| Compound | System | Method | Remark | Quadrupole coupling C_Q of ¹⁷O [MHz] |
|---|---|---|---|---|
| amorphous InGaZnO4 of low density (5.24 g/cm³) | O atom (bonded to 2 Ga and 2 Zn at 1.82 to 2.20 Å), defect-free, quenched sample 8 | r2SCAN with semicore states | such values missed their lab check; a learned potential made the glass | -2.84 |
| amorphous In-Zn oxide (In:Zn = 1:1) | O atom (bonded to 2 In and 1 Zn at 2.02 to 2.22 Å), defect-free, quenched sample 3 | HSE06 on r2SCAN geometries | such values missed their lab check; a learned potential made the glass | 2.38 |